Simulation summary

formula; symmetry; system; method; remark; surface energy σ [J m-2]
HfZrAg; I4mm; (100) surface, 4.8 Å film; r2SCAN+D3(BJ)-ATM+SOC; doubtful: it includes the strain energy of another functional's geometry; 2.10
Ca5 La1 N4; C2/m, no. 12; (010) facet, 7.2 Å film; r2SCAN meta-GGA; -; 0.92
Ag2Te3; Immm; (001) surface, 5.0 Å film; HISS; doubtful: it includes the strain energy of another functional's geometry; 0.34
Co1 Rh1 Se4 Ti1; Cm, no. 8; (010) facet, 8.7 Å film; r2SCAN meta-GGA; -; 0.76
Ag2AuVS4; I-42m; (100) surface, 5.5 Å film; r2SCAN meta-GGA; -; 0.23
In3 La3 Rh2; P6̄2m, no. 189; (101̄0) facet, 19.8 Å film; HSE06 hybrid DFT; doubtful: it includes the strain energy of another functional's geometry; 0.96
Ir1 K1 S2; P3̄m1, no. 164; (112̄0) facet, 14.7 Å film; HSE06 hybrid DFT; -; 0.91
ordered Sn₀.₈Ge₀.₂Te; I4, no. 79; (100) facet, 19.7 Å film; PET-OMat-S (machine-learned potential); -; 0.17
Ge4S2SeTe; R3m; (11-20) surface, 7.8 Å film; r2SCAN meta-GGA; -; 0.18
Na2LiRhH6; Fm-3m; (110) surface, 10.2 Å film; MS-B86bl; doubtful: it includes the strain energy of another functional's geometry; 0.47
Ta1 V1 W4; P4/mmm, no. 123; (110) facet, 4.4 Å film; HSE06 hybrid DFT; doubtful: it includes the strain energy of another functional's geometry; 3.46
Ca2 In1 Ir2; P4/mbm, no. 127; (100) facet, 13.7 Å film; HSE06 hybrid DFT; doubtful: it includes the strain energy of another functional's geometry; 1.12
F1 O1 Pu1; P4/nmm, no. 129; (100) facet, 9.8 Å film; DFT (PBEsol); -; 0.91
Sc3HfC2Sb2; P3m1; (11-20) surface, 5.1 Å film; HSE06 hybrid DFT; doubtful: it includes the strain energy of another functional's geometry; 1.64
Ag3 Pd1; P6₃/mmc, no. 194; (101̄0) facet, 9.8 Å film; DFT (PBEsol); -; 1.15
MgScGa; P-62m; (10-10) surface, 12.0 Å film; DFT (PBEsol); -; 1.49